## the reaction MoO2Cl2* → MoOCl2* + O* on Mo(321) precovered with 10.8 H per nm², 1.11 nm² cell
harmonic transition-state theory on r2SCAN+rVV10//rev-vdW-DF2 results
remark: the same calculation in rev-vdW-DF2 missed its lab check on clean surfaces' barriers; a pose with a barely broken bond is lower; an adsorbed state may be short-lived; it may split as it lands; the layer rearranges into a higher form than its reference, and a lower one may exist; may be too fast, as any rise to the separated fragments isn't counted
log10(kf/s⁻¹) at 200 °C: 8.3
log10(kf/s⁻¹) at 300 °C: 9.2
log10(kf/s⁻¹) at 400 °C: 9.8

## the reaction Rh(acac)(cod)* → Rh(CH3C(O)CHC(CH2)O)(cod)* + H* on Rh(111) precovered with 10.2 H per nm², 1.57 nm² cell, acac: acetylacetonate, cod: 1,5-cyclooctadiene
harmonic transition-state theory on r2SCAN+rVV10//rev-vdW-DF2 results
remark: the same calculation in rev-vdW-DF2 missed its lab check on clean surfaces' barriers; the slab's lower magnetic state isn't used; may be too fast, as any rise to the separated fragments isn't counted
log10(kf/s⁻¹) at 200 °C: 8.3
log10(kf/s⁻¹) at 300 °C: 9.2
log10(kf/s⁻¹) at 400 °C: 9.8